Task: estimate the PBEsol result for a neutral As-site vacancy (site 1 of 2) in Al3PAs2 in No. 9 (36-atom cell, chemical potentials of the pure elements).
Answer: energy of formation 3.89 eV